DFT results

1. ordered Ga₀.₅Al₀.₅O (R-3m), under uniaxial strain of -2.4% in the [1-100] direction: r2SCAN+D4 DOS within ~0.2 eV of EF 0.008 states/eV per atom
2. Al1 As6 B1 Ga1 In3 (Cm): r2SCANh+SOC ΔE_mix vs. Cm GaAl₄BAs₆ and Cm GaIn₄BAs₆ -13.97 meV per atom
3. Be2 Se4 Te1 Zn3 (R3m), -2% biaxial strain parallel to (11-20): r2SCAN+D4 computed minimum direct band gap 2.156 eV
4. B1 Be2 F2 Fr1 O3 (R32), (0001) in-plane biaxial strain of +2%, no out-of-plane cell relaxation: DFT (r2SCAN) mean distance to the closest neighbouring atom 1.640 angstrom, d_min(Fr–first shell) 3.080 angstrom, maximum first-shell Fr–neighbour separation r_max 3.080 angstrom
5. chalcopyrite zinc tin phosphide (I-42d), under uniaxial strain of +1.5% in the [110] direction: DFT (r2SCAN) mean lateral strain ε_lat -0.358 %
6. AgGaTe2 (I-42d), -1.5% uniaxial strain along [110]: hybrid DFT (HSE06) computed minimum direct band gap 1.215 eV, energy difference ΔE with respect to the unstrained lattice 1.113 meV per atom, σ (uniaxial, tension positive) -0.770 GPa [experiment: unstrained AgGaTe2 (chalcopyrite, I-42d): band gap 1.32 eV (300 K)]
7. ordered Si₀.₅Ge₀.₅O₂ (Cc), -0.8% biaxial strain parallel to (001): DFT (r2SCAN) static dielectric constant κ 4.4
8. Ag1 Al3 Sc2 Se8 (Imm2): DFT-PBEsol computed E_gap 0.29 eV